Q: What does PBE+D3(BJ) give for MoSe4Ta (P-3m1)?
A: The cell volume per atom is 21 Å³/atom.

Task: estimate the PBE result for murdochite-type MnNi6O8 (Fm-3m) (uniaxial strain ε = -1.5% along [110]) (remark: not the ground state).
Answer: net spin moment 0.9 μ_B/atom

Q: What does PBEsol give for PdRh (R-3m) (under biaxial strain of +0.75% in the (0001) plane)?
A: The cell volume per atom is 14 Å³/atom.

Q: What does PBE give for Li9Sn4 (P63/mmc)?
A: The average DOS within approximately ±0.4 eV of the Fermi level is 0.237 states/eV per atom.

Q: What does PBEsol give for Ga2InP2As (Imm2) (-0.8% uniaxial strain along [100])?
A: The lattice constant a is 3.946 angstrom, the lattice constant b is 12.01 angstrom, the c is 5.684 angstrom, the volumetric mass density is 4.822 g/cm³, the mean distance to the closest neighbouring atom is 2.403 angstrom and the smallest first-neighbour distance of indium is 2.545 angstrom.

Q: What does LAK give for InMn2O6Sc (P-3m1)?
A: The theoretical electronic band gap is 0.0 eV.

Task: estimate the PBE result for Au2BiIn3 (R3m) (remark: doubtful: it includes the strain energy of another functional's geometry).
Answer: E_form -0.2 eV per atom

Task: estimate the PBE result for Co3P3Ti2Zr (Ima2).
Answer: E_form -1.1 eV per atom

Q: What does r2SCAN give for indium monoselenide (F-43m) (remark: doubtful: it includes the strain energy of another functional's geometry)?
A: The total energy with respect to the P63/mmc structure is 332.0 meV atom⁻¹.

Task: estimate the PBE+D4 result for a sheet of Bi2As2SeTe2S3.
Answer: ionisation energy 5.0 eV

Q: What does PBEsol+D3(BJ) give for AlAs2Ga2N (I-4m2)?
A: The E_form is -0.2 eV per atom.

Q: What does PBE give for InMg5 (P-62m) (uniaxial strain ε = -1.5% along [0001])?
A: The cell volume per atom is 23 Å³/atom.

Q: What does r2SCAN give for C3Hf8N3 (Cm) (Cm site ordering, fraction of unlike pairs = 50%)?
A: The E_form is -1.4 eV per atom.

Q: What does PBE give for manganese telluride (Fm-3m)?
A: The bulk modulus is 42 GPa.
In experiments on MnTe (P63/mmc), the bulk modulus is 54 GPa.

Q: What does PBEsol give for ordered Sn0.2Si0.8C (I-4)?
A: The lattice constant a is 7.081 angstrom, the c is 4.495 angstrom, the volumetric mass density is 4.290 g/cm³, the mean distance to the closest neighbouring atom is 1.913 angstrom, the smallest first-neighbour distance of silicon is 1.884 angstrom and the maximum distance from Si to its first-shell neighbors is 1.919 angstrom.

Q: What does PBE+U give for Ni2O7Pr2Sr (Cmcm)?
A: The lattice constant a is 20.30 angstrom, the lattice constant b is 5.488 angstrom and the c is 5.437 angstrom.